Relaxed structures from a DFT study of Si3H8 adsorbed on Si-terminated NbSi2(10-12) precovered with 5.2 I per nm²

They can include metastable forms and reference structures, such as a clean host or a free molecule. Learned potentials proposed many of the starting structures, and made any amorphous part.

A slab (H8I8Nb27Si63), relaxed in rev-vdW-DF2 with the first 45 atoms held:
106
Lattice="14.3393 0 0 -4.658 10.7008 0 0 0 27.5" pbc="T T F"
Si 10.837 1.617 6
Si 6.56 2.243 6.037
Si -0.275 5.184 6
Si 9.787 5.81 6.037
Si 2.952 8.751 6
Si -1.325 9.377 6.037
Si 13.782 0.504 6.487
Si 2.67 4.071 6.487
Si 5.897 7.638 6.487
Nb 8.364 0.541 6.881
Si 4.105 1.081 6.863
Nb 11.592 4.108 6.881
Si 7.332 4.648 6.863
Nb 0.479 7.674 6.881
Si 10.559 8.215 6.863
Nb 0.284 2.986 7.313
Nb 3.511 6.553 7.313
Nb 6.738 10.12 7.313
Nb 1.702 0.082 7.744
Nb 4.929 3.648 7.744
Nb 8.156 7.215 7.744
Si 9.119 3.031 7.763
Si -1.993 6.598 7.763
Si 1.234 10.165 7.763
Si 12.238 1.901 8.138
Si 1.126 5.468 8.138
Si 4.353 9.035 8.138
Si 6.803 2.023 8.588
Si 2.526 2.649 8.626
Si 10.03 5.59 8.588
Si 5.753 6.216 8.626
Si -1.082 9.157 8.588
Si 8.981 9.783 8.626
Si 9.748 0.911 9.076
Si -1.364 4.478 9.076
Si 1.863 8.045 9.076
Nb 4.331 0.947 9.47
Si 0.071 1.487 9.451
Nb 7.558 4.514 9.47
Si 3.298 5.054 9.451
Nb 10.785 8.081 9.47
Si 6.525 8.621 9.451
Nb 10.589 3.393 9.901
Nb -0.523 6.96 9.901
Nb 2.704 10.526 9.901
Nb 12.016 0.508 10.287
Si 5.095 3.433 10.323
Nb 0.899 4.069 10.284
Si 8.324 7 10.323
Nb 4.122 7.627 10.281
Si -2.793 10.567 10.325
Si 8.225 2.293 10.707
Si 11.451 5.867 10.703
Si 0.338 9.43 10.709
Si 12.838 3.071 11.147
Si 1.726 6.638 11.149
Si 4.945 10.18 11.117
Si 2.689 2.409 11.236
Si 5.915 5.98 11.239
Si 9.137 9.543 11.237
Si 5.725 1.313 11.738
Si 8.964 4.881 11.743
Si -2.147 8.443 11.75
Nb 0.275 1.389 11.993
Nb 3.502 4.953 11.99
Nb 6.729 8.517 12
Si 10.491 1.862 12.187
Si -0.637 5.423 12.178
Si 2.606 8.998 12.19
Nb 3.347 0.206 12.439
Nb 6.576 3.776 12.438
Nb 9.807 7.34 12.437
Nb 11.235 4.387 12.837
Nb 0.121 7.945 12.848
Si 12.299 0.375 12.914
Nb 7.986 0.837 12.863
Si 1.161 3.915 12.897
Si 4.364 7.438 12.913
Si 4.212 2.758 13.11
Si 7.45 6.32 13.107
Si -3.679 9.886 13.109
Si 8.917 3.136 13.512
Si -2.201 6.688 13.516
Si 5.291 10.038 13.521
Si 1.018 10.244 13.511
Si -1.084 2.925 13.738
Si 2.042 6.362 13.731
I 3.131 1.517 15.1
I 6.385 5.077 15.117
I 9.582 8.642 15.13
I 6.871 0.572 15.566
I 10.167 4.056 15.557
I -0.966 7.606 15.566
H 4.189 8.387 15.64
H 6.8 10.631 15.93
I 2.427 5.554 16.14
I -0.62 2.39 16.19
Si 4.65 8.565 17.058
Si 5.969 10.508 17.169
H 9.785 1.035 17.293
H 5.533 7.398 17.386
H 1.52 8.672 17.783
H 6.891 10.438 18.345
Si 2.813 8.631 18.53
H 2.814 7.448 19.441
H 2.898 9.868 19.369

A slab (H8I8Nb27Si63), relaxed in rev-vdW-DF2 with the first 45 atoms held:
106
Lattice="14.3393 0 0 -4.658 10.7008 0 0 0 27.5" pbc="T T F"
Si 10.837 1.617 6
Si 6.56 2.243 6.037
Si -0.275 5.184 6
Si 9.787 5.81 6.037
Si 2.952 8.751 6
Si -1.325 9.377 6.037
Si 13.782 0.504 6.487
Si 2.67 4.071 6.487
Si 5.897 7.638 6.487
Nb 8.364 0.541 6.881
Si 4.105 1.081 6.863
Nb 11.592 4.108 6.881
Si 7.332 4.648 6.863
Nb 0.479 7.674 6.881
Si 10.559 8.215 6.863
Nb 0.284 2.986 7.313
Nb 3.511 6.553 7.313
Nb 6.738 10.12 7.313
Nb 1.702 0.082 7.744
Nb 4.929 3.648 7.744
Nb 8.156 7.215 7.744
Si 9.119 3.031 7.763
Si -1.993 6.598 7.763
Si 1.234 10.165 7.763
Si 12.238 1.901 8.138
Si 1.126 5.468 8.138
Si 4.353 9.035 8.138
Si 6.803 2.023 8.588
Si 2.526 2.649 8.626
Si 10.03 5.59 8.588
Si 5.753 6.216 8.626
Si -1.082 9.157 8.588
Si 8.981 9.783 8.626
Si 9.748 0.911 9.076
Si -1.364 4.478 9.076
Si 1.863 8.045 9.076
Nb 4.331 0.947 9.47
Si 0.071 1.487 9.451
Nb 7.558 4.514 9.47
Si 3.298 5.054 9.451
Nb 10.785 8.081 9.47
Si 6.525 8.621 9.451
Nb 10.589 3.393 9.901
Nb -0.523 6.96 9.901
Nb 2.704 10.526 9.901
Nb 12.016 0.508 10.287
Si 5.095 3.433 10.323
Nb 0.899 4.069 10.284
Si 8.324 7 10.323
Nb 4.122 7.627 10.281
Si -2.793 10.567 10.326
Si 8.225 2.293 10.707
Si 11.451 5.867 10.703
Si 0.338 9.43 10.709
Si 12.838 3.071 11.148
Si 1.726 6.638 11.149
Si 4.945 10.18 11.116
Si 2.689 2.409 11.236
Si 5.915 5.98 11.239
Si 9.137 9.543 11.237
Si 5.725 1.313 11.738
Si 8.964 4.881 11.743
Si -2.147 8.443 11.75
Nb 0.276 1.39 11.993
Nb 3.502 4.953 11.99
Nb 6.729 8.517 12
Si 10.491 1.862 12.187
Si -0.637 5.423 12.178
Si 2.606 8.998 12.19
Nb 3.347 0.206 12.439
Nb 6.576 3.776 12.438
Nb 9.807 7.34 12.437
Nb 11.235 4.387 12.837
Nb 0.121 7.945 12.848
Si 12.299 0.376 12.914
Nb 7.986 0.837 12.863
Si 1.162 3.916 12.897
Si 4.365 7.439 12.913
Si 4.212 2.758 13.11
Si 7.45 6.32 13.107
Si -3.679 9.886 13.109
Si 8.917 3.136 13.512
Si -2.201 6.688 13.516
Si 5.291 10.038 13.521
Si 1.018 10.244 13.511
Si -1.083 2.927 13.739
Si 2.044 6.364 13.731
I 3.132 1.518 15.1
I 6.385 5.077 15.116
I 9.581 8.642 15.13
I 6.872 0.57 15.567
I 10.168 4.055 15.557
I -0.966 7.606 15.566
H 4.197 8.388 15.646
H 6.787 10.656 15.925
I 2.429 5.559 16.14
I -0.617 2.395 16.191
Si 4.665 8.565 17.062
Si 5.971 10.517 17.172
H 9.778 1.037 17.313
H 5.559 7.404 17.38
H 1.542 8.689 17.807
H 6.905 10.447 18.338
Si 2.837 8.61 18.546
H 2.828 7.402 19.422
H 2.943 9.822 19.42

A slab (H8I8Nb27Si63), relaxed in rev-vdW-DF2 with the first 45 atoms held:
106
Lattice="14.3393 0 0 -4.658 10.7008 0 0 0 27.5" pbc="T T F"
Si 10.837 1.617 6
Si 6.56 2.243 6.037
Si -0.275 5.184 6
Si 9.787 5.81 6.037
Si 2.952 8.751 6
Si -1.325 9.377 6.037
Si 13.782 0.504 6.487
Si 2.67 4.071 6.487
Si 5.897 7.638 6.487
Nb 8.364 0.541 6.881
Si 4.105 1.081 6.863
Nb 11.592 4.108 6.881
Si 7.332 4.648 6.863
Nb 0.479 7.674 6.881
Si 10.559 8.215 6.863
Nb 0.284 2.986 7.313
Nb 3.511 6.553 7.313
Nb 6.738 10.12 7.313
Nb 1.702 0.082 7.744
Nb 4.929 3.648 7.744
Nb 8.156 7.215 7.744
Si 9.119 3.031 7.763
Si -1.993 6.598 7.763
Si 1.234 10.165 7.763
Si 12.238 1.901 8.138
Si 1.126 5.468 8.138
Si 4.353 9.035 8.138
Si 6.803 2.023 8.588
Si 2.526 2.649 8.626
Si 10.03 5.59 8.588
Si 5.753 6.216 8.626
Si -1.082 9.157 8.588
Si 8.981 9.783 8.626
Si 9.748 0.911 9.076
Si -1.364 4.478 9.076
Si 1.863 8.045 9.076
Nb 4.331 0.947 9.47
Si 0.071 1.487 9.451
Nb 7.558 4.514 9.47
Si 3.298 5.054 9.451
Nb 10.785 8.081 9.47
Si 6.525 8.621 9.451
Nb 10.589 3.393 9.901
Nb -0.523 6.96 9.901
Nb 2.704 10.526 9.901
Nb 12.009 0.499 10.287
Si 5.096 3.436 10.333
Nb 0.898 4.066 10.285
Si 8.312 7.004 10.337
Nb 4.12 7.638 10.279
Si -2.797 10.554 10.322
Si 8.223 2.297 10.705
Si 11.449 5.862 10.73
Si 0.336 9.43 10.703
Si 1.724 6.632 11.147
Si 4.953 10.201 11.145
Si 2.686 2.411 11.236
Si 12.837 3.062 11.15
Si 5.911 5.982 11.222
Si 9.131 9.544 11.252
Si 5.733 1.318 11.746
Si 8.973 4.867 11.716
Si -2.151 8.423 11.73
Nb 0.278 1.375 11.988
Nb 3.501 4.954 11.999
Nb 6.723 8.504 11.992
Si 10.472 1.845 12.174
Si -0.646 5.421 12.195
Si 2.59 8.979 12.184
Nb 3.341 0.205 12.424
Nb 6.587 3.787 12.451
Nb 9.78 7.332 12.559
Nb 8.001 0.811 12.832
Nb 0.111 7.949 12.831
Si 12.266 0.338 12.912
Si 1.157 3.911 12.903
Nb 11.243 4.361 12.851
Si 4.382 7.466 12.902
Si 4.212 2.75 13.107
Si 7.439 6.326 13.137
Si -3.646 9.878 13.136
Si 8.913 3.108 13.508
Si 1.023 10.253 13.501
Si -2.227 6.679 13.552
Si -1.1 2.864 13.733
Si 2.089 6.443 13.728
Si 5.3 9.973 13.732
H 9.001 6.495 14.062
H -3.915 9.982 14.819
Si 9.587 8.549 14.916
H 8.282 9.282 15.022
I 3.145 1.502 15.106
I 6.373 5.099 15.139
I 6.909 0.481 15.549
I -0.949 7.682 15.545
I 10.175 3.913 15.569
I -0.676 2.184 16.161
I 2.5 5.797 16.161
I 5.662 9.326 16.178
Si 10.18 8.451 17.22
H -3.039 9.413 17.455
H 8.95 9.046 17.841
H 11.76 5.687 17.85
H 9.384 5.597 18.385
Si 10.603 6.46 18.389
H 10.903 6.856 19.799

A slab (H8I8Nb27Si63), relaxed in rev-vdW-DF2 with the first 45 atoms held:
106
Lattice="14.3393 0 0 -4.658 10.7008 0 0 0 27.5" pbc="T T F"
Si 10.837 1.617 6
Si 6.56 2.243 6.037
Si -0.275 5.184 6
Si 9.787 5.81 6.037
Si 2.952 8.751 6
Si -1.325 9.377 6.037
Si 13.782 0.504 6.487
Si 2.67 4.071 6.487
Si 5.897 7.638 6.487
Nb 8.364 0.541 6.881
Si 4.105 1.081 6.863
Nb 11.592 4.108 6.881
Si 7.332 4.648 6.863
Nb 0.479 7.674 6.881
Si 10.559 8.215 6.863
Nb 0.284 2.986 7.313
Nb 3.511 6.553 7.313
Nb 6.738 10.12 7.313
Nb 1.702 0.082 7.744
Nb 4.929 3.648 7.744
Nb 8.156 7.215 7.744
Si 9.119 3.031 7.763
Si -1.993 6.598 7.763
Si 1.234 10.165 7.763
Si 12.238 1.901 8.138
Si 1.126 5.468 8.138
Si 4.353 9.035 8.138
Si 6.803 2.023 8.588
Si 2.526 2.649 8.626
Si 10.03 5.59 8.588
Si 5.753 6.216 8.626
Si -1.082 9.157 8.588
Si 8.981 9.783 8.626
Si 9.748 0.911 9.076
Si -1.364 4.478 9.076
Si 1.863 8.045 9.076
Nb 4.331 0.947 9.47
Si 0.071 1.487 9.451
Nb 7.558 4.514 9.47
Si 3.298 5.054 9.451
Nb 10.785 8.081 9.47
Si 6.525 8.621 9.451
Nb 10.589 3.393 9.901
Nb -0.523 6.96 9.901
Nb 2.704 10.526 9.901
Nb 12.007 0.493 10.28
Si 5.092 3.433 10.326
Nb 0.904 4.075 10.288
Si 8.323 7 10.323
Nb 4.127 7.636 10.284
Si -2.788 10.567 10.324
Si 8.222 2.296 10.707
Si 11.452 5.86 10.707
Si 0.339 9.433 10.703
Si 12.83 3.045 11.116
Si 1.726 6.638 11.147
Si 4.954 10.204 11.148
Si 2.683 2.409 11.237
Si 5.916 5.976 11.236
Si 9.142 9.546 11.239
Si 5.737 1.309 11.748
Si 8.953 4.878 11.74
Si -2.148 8.446 11.745
Nb 0.275 1.382 12
Nb 3.503 4.957 11.994
Nb 6.73 8.52 11.991
Si 10.489 1.862 12.187
Si -0.622 5.43 12.186
Si 2.59 8.99 12.179
Nb 3.351 0.206 12.438
Nb 6.575 3.772 12.44
Nb 9.805 7.341 12.438
Nb 8.004 0.811 12.844
Nb 0.123 7.953 12.838
Si 12.253 0.311 12.912
Si 1.191 3.953 12.916
Nb 11.213 4.4 12.865
Si 4.397 7.49 12.897
Si 4.207 2.752 13.11
Si 7.443 6.325 13.109
Si -3.662 9.886 13.107
Si -1.142 2.926 13.519
Si 8.906 3.105 13.512
Si -2.195 6.699 13.516
Si 1.023 10.256 13.514
Si 2.167 6.523 13.735
Si 5.291 9.957 13.735
I 3.117 1.511 15.131
I 6.381 5.082 15.106
I 9.619 8.637 15.116
I 6.916 0.476 15.562
I 10.122 4.067 15.582
I -0.936 7.612 15.56
H 12.228 1.251 15.734
H 0.273 3.761 15.849
I 2.664 6.047 16.195
I 5.683 9.211 16.151
Si 12.804 1.47 17.098
Si -0.361 3.503 17.183
H 13.745 0.343 17.39
H -1.308 4.629 17.465
H 11.707 1.453 18.11
H 2.417 2.527 18.369
Si 1.28 3.368 18.855
H 1.804 4.704 19.266
H 0.691 2.7 20.056

A slab (H8I8Nb27Si63), relaxed in rev-vdW-DF2 with the first 45 atoms held:
106
Lattice="14.3393 0 0 -4.658 10.7008 0 0 0 27.5" pbc="T T F"
Si 10.837 1.617 6
Si 6.56 2.243 6.037
Si -0.275 5.184 6
Si 9.787 5.81 6.037
Si 2.952 8.751 6
Si -1.325 9.377 6.037
Si 13.782 0.504 6.487
Si 2.67 4.071 6.487
Si 5.897 7.638 6.487
Nb 8.364 0.541 6.881
Si 4.105 1.081 6.863
Nb 11.592 4.108 6.881
Si 7.332 4.648 6.863
Nb 0.479 7.674 6.881
Si 10.559 8.215 6.863
Nb 0.284 2.986 7.313
Nb 3.511 6.553 7.313
Nb 6.738 10.12 7.313
Nb 1.702 0.082 7.744
Nb 4.929 3.648 7.744
Nb 8.156 7.215 7.744
Si 9.119 3.031 7.763
Si -1.993 6.598 7.763
Si 1.234 10.165 7.763
Si 12.238 1.901 8.138
Si 1.126 5.468 8.138
Si 4.353 9.035 8.138
Si 6.803 2.023 8.588
Si 2.526 2.649 8.626
Si 10.03 5.59 8.588
Si 5.753 6.216 8.626
Si -1.082 9.157 8.588
Si 8.981 9.783 8.626
Si 9.748 0.911 9.076
Si -1.364 4.478 9.076
Si 1.863 8.045 9.076
Nb 4.331 0.947 9.47
Si 0.071 1.487 9.451
Nb 7.558 4.514 9.47
Si 3.298 5.054 9.451
Nb 10.785 8.081 9.47
Si 6.525 8.621 9.451
Nb 10.589 3.393 9.901
Nb -0.523 6.96 9.901
Nb 2.704 10.526 9.901
Nb 12.008 0.497 10.285
Si 5.1 3.44 10.327
Nb 0.898 4.071 10.289
Si 8.321 7.007 10.326
Nb 4.128 7.635 10.284
Si -2.793 10.569 10.325
Si 8.227 2.278 10.704
Si 11.452 5.862 10.711
Si 0.337 9.433 10.698
Si 1.729 6.633 11.14
Si 2.685 2.415 11.242
Si 12.837 3.069 11.156
Si 5.915 5.984 11.247
Si 9.145 9.552 11.247
Si 4.949 10.2 11.152
Si 8.97 4.904 11.717
Si -2.152 8.448 11.745
Si 5.738 1.325 11.754
Nb 0.276 1.39 12
Nb 3.505 4.957 11.998
Nb 6.73 8.521 11.99
Si 10.48 1.872 12.122
Si -0.637 5.421 12.181
Si 2.565 8.977 12.151
Nb 3.363 0.21 12.427
Nb 6.584 3.784 12.443
Nb 9.809 7.345 12.44
Nb 0.122 7.955 12.822
Si 12.265 0.375 12.903
Nb 8.024 0.798 12.93
Si 1.174 3.935 12.913
Nb 11.221 4.37 12.851
Si 4.369 7.506 12.912
Si 4.234 2.763 13.104
Si 7.454 6.33 13.108
Si -3.659 9.899 13.117
Si 8.897 3.148 13.529
Si -2.194 6.684 13.509
Si 1.015 10.268 13.545
Si -1.039 2.966 13.749
Si 2.122 6.471 13.735
Si 5.37 10 13.734
H 8.831 1.665 14.391
I 3.275 1.487 15.137
I 6.374 5.143 15.116
I 9.619 8.652 15.117
H 1.011 10.392 15.251
Si 2.669 10.618 15.313
I 10.169 4.074 15.583
I -0.942 7.617 15.55
H 2.83 9.16 15.627
I -0.606 2.336 16.178
I 2.554 5.834 16.172
I 5.876 9.617 16.228
H 6.22 2.38 16.952
Si 7.067 1.188 17.273
H 8.406 1.663 17.737
H 0.043 10.06 18.262
Si 1.367 10.47 18.822
H 2.209 9.252 19.009
H 5.811 0.431 20.143

A slab (I8Nb27Si60), relaxed in rev-vdW-DF2 with the first 45 atoms held:
95
Lattice="14.3393 0 0 -4.658 10.7008 0 0 0 27.5" pbc="T T F"
Si 10.837 1.617 6
Si 6.56 2.243 6.037
Si -0.275 5.184 6
Si 9.787 5.81 6.037
Si 2.952 8.751 6
Si -1.325 9.377 6.037
Si 13.782 0.504 6.487
Si 2.67 4.071 6.487
Si 5.897 7.638 6.487
Nb 8.364 0.541 6.881
Si 4.105 1.081 6.863
Nb 11.592 4.108 6.881
Si 7.332 4.648 6.863
Nb 0.479 7.674 6.881
Si 10.559 8.215 6.863
Nb 0.284 2.986 7.313
Nb 3.511 6.553 7.313
Nb 6.738 10.12 7.313
Nb 1.702 0.082 7.744
Nb 4.929 3.648 7.744
Nb 8.156 7.215 7.744
Si 9.119 3.031 7.763
Si -1.993 6.598 7.763
Si 1.234 10.165 7.763
Si 12.238 1.901 8.138
Si 1.126 5.468 8.138
Si 4.353 9.035 8.138
Si 6.803 2.023 8.588
Si 2.526 2.649 8.626
Si 10.03 5.59 8.588
Si 5.753 6.216 8.626
Si -1.082 9.157 8.588
Si 8.981 9.783 8.626
Si 9.748 0.911 9.076
Si -1.364 4.478 9.076
Si 1.863 8.045 9.076
Nb 4.331 0.947 9.47
Si 0.071 1.487 9.451
Nb 7.558 4.514 9.47
Si 3.298 5.054 9.451
Nb 10.785 8.081 9.47
Si 6.525 8.621 9.451
Nb 10.589 3.393 9.901
Nb -0.523 6.96 9.901
Nb 2.704 10.526 9.901
Nb 12.015 0.505 10.285
Si 5.096 3.434 10.323
Nb 0.9 4.069 10.287
Si 8.325 6.999 10.322
Nb 4.123 7.628 10.282
Si -2.792 10.567 10.326
Si 8.226 2.292 10.707
Si 11.452 5.866 10.704
Si 0.336 9.431 10.706
Si 12.839 3.071 11.148
Si 1.725 6.636 11.147
Si 4.946 10.182 11.123
Si 2.688 2.411 11.24
Si 5.914 5.979 11.24
Si 9.14 9.544 11.237
Si 5.726 1.312 11.742
Si 8.967 4.877 11.743
Si -2.15 8.444 11.749
Nb 0.275 1.388 11.992
Nb 3.503 4.955 11.993
Nb 6.733 8.515 11.999
Si 10.49 1.862 12.184
Si -0.639 5.424 12.176
Si 2.597 8.996 12.181
Nb 3.347 0.207 12.442
Nb 6.579 3.776 12.438
Nb 9.807 7.339 12.435
Nb 11.235 4.384 12.839
Nb 0.118 7.945 12.84
Si 12.297 0.37 12.906
Nb 7.986 0.831 12.866
Si 1.158 3.925 12.909
Si 4.363 7.451 12.911
Si 4.217 2.76 13.111
Si 7.457 6.315 13.101
Si -3.677 9.886 13.112
Si 8.915 3.13 13.515
Si -2.203 6.685 13.514
Si 5.284 10.018 13.527
Si 1.02 10.239 13.515
Si -1.092 2.907 13.734
Si 2.078 6.413 13.733
I 3.149 1.53 15.109
I 6.399 5.087 15.118
I 9.582 8.641 15.126
I 6.898 0.472 15.587
I 10.17 4.04 15.561
I -0.963 7.598 15.559
I -0.67 2.265 16.17
I 2.541 5.806 16.171
